1. Ga5GeY4 [C2/m, no. 12]: DFT-r2SCAN formation energy per atom -0.67 eV/atom
2. Cu3S5SeY3 [P31m, no. 157]: PET-OMat-S (machine-learned potential) formation energy per atom -1.37 eV/atom
3. ordered Ta1.5Nb0.5WAg [Pmm2, no. 25]: r2SCAN+rVV10 formation energy per atom 0.21 eV/atom
4. In2Au4SbBi [Cccm]: DFT-HSE06 (remark: doubtful: it includes the strain energy of another functional's geometry) formation energy per atom -0.03 eV/atom
5. SnWSe4 [P2/m]: r2SCAN+rVV10 formation energy per atom -0.33 eV/atom
6. Se7Sn5 [P-3m1, no. 164]: mBEEF (remark: doubtful: it includes the strain energy of another functional's geometry) formation energy per atom -0.29 eV/atom
7. Fe2MnSn [P4/mmm, no. 123]: OFR2 (remark: doubtful: it includes the strain energy of another functional's geometry) formation energy per atom 0.14 eV/atom
8. AgAu2PSe4 [I-42m, no. 121]: vdW-DF3-opt1 formation energy per atom 0.07 eV/atom
9. GeMgSe2 [Cmc21, no. 36]: DFT-PBEsol formation energy per atom -0.63 eV/atom
10. WC-type ZrSe [P-6m2]: DFT-PBEsol formation energy per atom -1.47 eV/atom
11. CaLa2Zn6 [P6/mmm, no. 191]: PET-OMat-S (machine-learned potential) formation energy per atom -0.34 eV/atom
12. CrMo3C2N2 [P-6m2]: revTPSS formation energy per atom -0.30 eV/atom